## triclinic AuInSc2O6 [P-1]
r²SCAN+D3(BJ) results
remark: doubtful: it includes the strain energy of another functional's geometry
mixing energy relative to Sc3AuO6 and In3AuO6 in the P-1 structure: 2.079 meV/atom